Simulation summary

1. amorphous multicomponent oxide with In, Ga and Zn cations in a mole ratio of 5:1:6, 12 O atoms (those within 4 Å of the defect) at an O vacancy (charge 0; the missing O was bonded to 4 Zn; nearest metals Zn at 1.5 Å, Zn at 1.6 Å, Zn at 1.7 Å, Zn at 2.9 Å and Zn at 3.2 Å): r2SCAN (remark: not checked against measurements; a learned potential made the glass) mean initial-state O 1s binding-energy shift (relative to the same atoms without the defect) -0.02 eV
2. amorphous In-Ga-Zn oxide (In:Ga:Zn = 1:2:1), 11 O atoms (those within 4 Å of the defect) at interstitial H (charge -1; as H on metal; nearest metals Ga at 1.5 Å, Zn at 2.3 Å, Ga at 3.1 Å, Ga at 3.2 Å and Ga at 3.2 Å): r2SCAN (remark: not checked against measurements; a learned potential made the glass; usually not the lowest form at this charge; without the cell's charged background, about 0.2 eV higher per unit of positive charge) mean initial-state O 1s binding-energy shift (relative to the same atoms without the defect) 0.21 eV